DFT results

HSE06 run on BaSrAuN (Cmcm, orthorhombic) finished: theoretical band gap E_g = 0.1 eV
PBE run on K2IrF6 (P-3m1, trigonal) finished: net spin moment = 0.1 Bohr magnetons per atom